With r²SCAN, we obtain for Pt impurity at the Σ5 (210)[001] symmetric tilt grain boundary in face-centered cubic Cu (solute on the Cu site 1.7 Å away from the interface plane, boundary area of 0.86 nm² per solute atom) (remark: this method missed its lab check) a solute binding energy relative to a substitutional site in bulk Cu, negative if bound of -0.11 eV.